Q: What does r2SCAN give for tetragonal La3Ba2AsSe2S2 [I4/mmm, no. 139]?
A: The E_f is -2.2 eV/atom.